Task: estimate the HSE06-D3(BJ)//r2SCAN+rVV10 result for the reaction OH* + H* → H2O(g) (recombinative desorption) at an adatom and the nearest rest atom (N-H and Al-OH) on otherwise H-covered AlN(0001)-2×2 with N adatoms (1.00 nm² cell) (remark: not checked against measurements; other bonds change too).
Answer: reaction energy ΔE$_{r}$ to the isolated products 4.24 eV, reaction energy to the adsorbed products, before desorption 1.63 eV and energy of desorption of the gaseous product 2.61 eV